Calculated properties

formula  space group  system  method  remark  result
TiSi2  Fddd  chlorine diffusing interstitially, at rest Cl takes a site of Si and pushes that atom out, with a the shortest axis and c the longest, at the highest saddle for diffusion within the (010) plane, Cl next to 6 Si and 2 Ti, host Si displaced off the lattice sites  r²SCAN  rough, from a coarse k-mesh  trace of the relaxation volume tensor 24.2 Å^3
diamond (C)  -  magnesium on a lattice site, energetically preferred configuration in each charge state  r²SCAN  -  defect relaxation volume in charge state -2 at EF = E_VBM 11.4 Å^3; Ω_rel for q = -2 with EF at the conduction-band minimum 9.7 Å^3; dΔE_f/dε for (001) in-plane biaxial strain (positive in tension), q = -2, εF = 0 at the VBM -571 meV/%; linear coefficient of E_f(ε) for uniaxial stress in the [110] direction, ε > 0 in tension, charge state -2, εF at the VBM -282 meV/%
β-Ga2O3  C2/m  aluminum in an interstitial position, lowest-energy state along the hop path  HSE  a rival form or path lies close; not checked against measurements  defect relaxation volume in charge state +3 at EF = E_VBM 12.7 Å^3; Ω_rel for q = +3 with EF at the conduction-band minimum 34.9 Å^3
θ-CuAl2  I4/mcm  palladium at the copper position  GGA-PBEsol  not checked against measurements  trace of the relaxation volume tensor 4.6 Å^3; dE_f/dε for biaxial strain in the (001) plane, tension positive -27 meV/%; dE_f/dε (uniaxial stress ∥ [100], tensile ε > 0) -9 meV/%
Ir  -  titanium on a lattice site  r²SCAN  the same calculation in PBEsol missed its lab check  trace of the relaxation volume tensor 0.4 Å^3; dE_f/dε for biaxial strain in the (111) plane, tension positive -15 meV/%; dE_f/dε (uniaxial stress ∥ [100], tensile ε > 0) -4 meV/%
zinc-blende SiC  -  complex formed by hydrogen in an interstitial position and hydrogen in an interstitial position, energetically preferred configuration in each charge state  HSE  not checked against measurements  relaxation volume ΔV_rel of the 0 charge state 8.2 Å^3; minimum dE_f/dε over defect orientations for biaxial tensile strain in the (001) plane, charge state 0 -166 meV/%; maximum dE_f/dε over defect orientations for biaxial tensile strain in the (001) plane, charge state 0 -142 meV/%; minimum ∂E_form/∂ε over orientations, uniaxial tension along [110] with lateral relaxation, charge state 0 -129 meV/%; maximum ∂E_form/∂ε over orientations, uniaxial tension along [110] with lateral relaxation, charge state 0 -47 meV/%
rock-salt TiN  Fm-3m  Ru on Ti's site  GGA-PBEsol  not checked against measurements  trace of the relaxation volume tensor 0.6 Å^3; dE_f/dε for biaxial strain in the (001) plane, tension positive -17 meV/%; dE_f/dε (uniaxial stress ∥ [100], tensile ε > 0) -7 meV/%
rutile SnO2  -  aluminum at the tin position, energetically preferred configuration in each charge state  HSEsol  not checked against measurements  defect relaxation volume in charge state +1 at EF = E_VBM -5.3 Å^3; Ω_rel for q = +1 with EF at the conduction-band minimum 3.2 Å^3
α-quartz GeO2  P3_121  complex formed by a germanium vacancy and hydrogen in an interstitial position, energetically preferred configuration in each charge state  HSE  not checked against measurements  relaxation volume ΔV_rel of the 0 charge state -11.2 Å^3
NiSi  Pnma  copper at the silicon position  r²SCAN  -  relaxation volume in a 192-site supercell -0.7 Å^3; nearest defect atom–Ni distance 2.40 Å; Cu defect-atom offset from the site center, Δr 0.07 Å; QTAIM charge of the Cu defect atom 0.05 e
TiAl  P4/mmm  oxygen diffusing interstitially, O adjacent to 4 Al and 2 Ti at the highest saddle for diffusion parallel to the (001) plane  r²SCAN  run without spin, though r2SCAN would give the crystal moments; rough, from a coarse k-mesh  trace of the relaxation volume tensor 5.2 Å^3
Nb  Im-3m  cobalt on a lattice site  r²SCAN  it's magnetic in only some functionals  relaxation volume in a 216-site supercell -7.7 Å^3; nearest defect atom–Nb distance 2.79 Å; QTAIM charge of the Co defect atom -0.89 e; on-site magnetic moment of the Co point defect, component along the net moment of the supercell 1.45 Bohr magnetons
CoAl  Pm-3m  bound Cl–vacancy pair, with the vacancy on the Co site,, 8 Al and 5 Co around the chlorine atom  r²SCAN  run without spin, though r2SCAN would give the crystal moments; rough, from a coarse k-mesh  trace of the relaxation volume tensor 10.8 Å^3
InGaZnO4  P2/m  complex formed by tin at the gallium position and a zinc vacancy, ordered cations, ground-state configuration in each charge state  HSE  not checked against measurements  defect relaxation volume in charge state -1 at EF = E_VBM 6.9 Å^3; Ω_rel for q = -1 with EF at the conduction-band minimum 3.2 Å^3; dΔE_f/dε for (001) in-plane biaxial strain (positive in tension), q = -1, εF = 0 at the VBM -137 meV/%; linear coefficient of E_f(ε) for uniaxial stress in the [100] direction, ε > 0 in tension, charge state -1, εF at the VBM -45 meV/%
MgO  Fm-3m  Os on Mg's site, in its lowest form at each charge  r²SCAN  not checked against measurements  defect relaxation volume in charge state +1 at EF = E_VBM 2.8 Å^3; Ω_rel for q = +1 with EF at the conduction-band minimum 12.6 Å^3
HfO2  Pca21  Ti on Hf's site, in its lowest form at each charge  HSE  not checked against measurements  relaxation volume ΔV_rel of the 0 charge state -3.7 Å^3; dE_f/dε for biaxial strain in the (001) plane, tension positive, q = 0 69 meV/%; dE_f/dε (uniaxial stress ∥ [100], tensile ε > 0, q = 0) 3 meV/%
α-Ti  P6_3/mmc  silver–vacancy pair, lowest-energy state along the hop path  r²SCAN  a rival form or path lies close; the same calculation in PBEsol missed its lab check  trace of the relaxation volume tensor -5.7 Å^3
wurtzite AlN  P63mc  Si on N's site, in its lowest form at each charge  r²SCAN  not checked against measurements  defect relaxation volume in charge state +1 at EF = E_VBM 16.7 Å^3; Ω_rel for q = +1 with EF at the conduction-band minimum 23.5 Å^3; dΔE_f/dε for (001) in-plane biaxial strain (positive in tension), q = +1, εF = 0 at the VBM -283 meV/%; rate of change of the formation energy with uniaxial-stress tensile strain along [100], q = +1, Fermi energy at the valence band edge, lowest value over orientations -125 meV/%; max. dE_f/dε over orientations (uniaxial stress ∥ [100], tensile ε > 0, q = +1, EF = E_VBM) -53 meV/%
hexagonal La2O3  -  carbon at the oxygen position, energetically preferred configuration in each charge state  HSE  not checked against measurements  defect relaxation volume in charge state -1 at EF = E_VBM 8.9 Å^3; Ω_rel for q = -1 with EF at the conduction-band minimum 8.0 Å^3
Ti2AlC  P63/mmc  interstitial B, most stable site, B next to 3 Al  r²SCAN  rough, from a coarse k-mesh  trace of the relaxation volume tensor -3.2 Å^3
Ru  -  titanium on a lattice site  RPBE  the same calculation in PBEsol missed its lab check  trace of the relaxation volume tensor 1.9 Å^3; dE_f/dε for biaxial strain in the (001) plane, tension positive -33 meV/%; dE_f/dε (uniaxial stress ∥ [100], tensile ε > 0) -12 meV/%
diamond cubic Si  Fd-3m  interstitial C next to interstitial H, in its lowest form at each charge  r²SCAN  -  defect relaxation volume in charge state +1 at EF = E_VBM 11.2 Å^3; Ω_rel for q = +1 with EF at the conduction-band minimum 8.4 Å^3; lowest (most negative or least positive) strain derivative of the formation energy among defect orientations, (001) biaxial tension, charge state +1, Fermi level at the valence band maximum -163 meV/%; maximum dE_f/dε over defect orientations for biaxial tensile strain in the (001) plane, q = +1, EF at the VBM 67 meV/%; rate of change of the formation energy with uniaxial-stress tensile strain along [110], q = +1, Fermi energy at the valence band edge, lowest value over orientations -84 meV/%; max. dE_f/dε over orientations (uniaxial stress ∥ [110], tensile ε > 0, q = +1, EF = E_VBM) 82 meV/%
GaP  -  phosphorus vacancy, energetically preferred configuration in each charge state  r²SCAN  not checked against measurements  defect relaxation volume in charge state +3 at EF = E_VBM 21.5 Å^3; Ω_rel for q = +3 with EF at the conduction-band minimum 12.3 Å^3; dΔE_f/dε for (001) in-plane biaxial strain (positive in tension), q = +3, εF = 0 at the VBM -135 meV/%; linear coefficient of E_f(ε) for uniaxial stress in the [110] direction, ε > 0 in tension, charge state +3, εF at the VBM -66 meV/%
α-quartz SiO2  P3_221  arsenic at the silicon position, energetically preferred configuration in each charge state  r²SCAN  not checked against measurements  defect relaxation volume in charge state +1 at EF = E_VBM -6.5 Å^3; Ω_rel for q = +1 with EF at the conduction-band minimum 8.4 Å^3; dΔE_f/dε for (001) in-plane biaxial strain (positive in tension), q = +1, εF = 0 at the VBM 38 meV/%; rate of change of the formation energy with uniaxial-stress tensile strain along [100], q = +1, Fermi energy at the valence band edge, lowest value over orientations 10 meV/%; max. dE_f/dε over orientations (uniaxial stress ∥ [100], tensile ε > 0, q = +1, EF = E_VBM) 19 meV/%
L12 Al3Sc  Pm-3m  Ga on Sc's site  r²SCAN  not checked against measurements  trace of the relaxation volume tensor 1.2 Å^3; dE_f/dε for biaxial strain in the (001) plane, tension positive -11 meV/%; dE_f/dε (uniaxial stress ∥ [100], tensile ε > 0) -5 meV/%
ZnO  -  complex formed by lithium at the zinc position and a zinc vacancy, energetically preferred configuration in each charge state  r²SCAN  the pair may not be bound; not checked against measurements  defect relaxation volume in charge state -3 at EF = E_VBM -1.6 Å^3; Ω_rel for q = -3 with EF at the conduction-band minimum -6.5 Å^3; dΔE_f/dε for (001) in-plane biaxial strain (positive in tension), q = -3, εF = 0 at the VBM 1 meV/%; linear coefficient of E_f(ε) for uniaxial stress in the [100] direction, ε > 0 in tension, charge state -3, εF at the VBM 0 meV/%
zinc-blende Si0.5Ge0.5  -  interstitial silicon, chemically ordered alloy, most stable configuration at every charge state  DD-r2SCAN  not checked against measurements  defect relaxation volume in charge state +2 at EF = E_VBM 16.1 Å^3; Ω_rel for q = +2 with EF at the conduction-band minimum 10.9 Å^3; dΔE_f/dε for (001) in-plane biaxial strain (positive in tension), q = +2, εF = 0 at the VBM -113 meV/%; linear coefficient of E_f(ε) for uniaxial stress in the [110] direction, ε > 0 in tension, charge state +2, εF at the VBM -55 meV/%
Al2Lu  Fd-3m  interstitial Cl  r²SCAN  -  relaxation volume in a 192-site supercell 26.2 Å^3; nearest defect atom–Al distance 2.25 Å
Al2Ti  Cmmm  aluminum vacancy, Al site at Wyckoff position 2b, cell with a < b  r²SCAN  -  relaxation volume in a 216-site supercell -3.5 Å^3; shortest vacancy–Al distance 2.72 Å
WN  Pm-3m  bound F–vacancy pair, with the vacancy on the W site,, 3 W neighboring F, with off-lattice displacement of host N  r²SCAN  rough, from a coarse k-mesh  trace of the relaxation volume tensor 2.3 Å^3
rock-salt TaC  Fm-3m  Si on C's site  RPBE  not checked against measurements  trace of the relaxation volume tensor 11.5 Å^3; dE_f/dε for biaxial strain in the (001) plane, tension positive -366 meV/%; dE_f/dε (uniaxial stress ∥ [100], tensile ε > 0) -155 meV/%
monoclinic ZrO2  P21/c  Ca on Zr's site, in its lowest form at each charge  DD-r2SCAN  not checked against measurements  defect relaxation volume in charge state -2 at EF = E_VBM 9.3 Å^3; Ω_rel for q = -2 with EF at the conduction-band minimum 8.7 Å^3; dΔE_f/dε for (001) in-plane biaxial strain (positive in tension), q = -2, εF = 0 at the VBM -209 meV/%; linear coefficient of E_f(ε) for uniaxial stress in the [100] direction, ε > 0 in tension, charge state -2, εF at the VBM -125 meV/%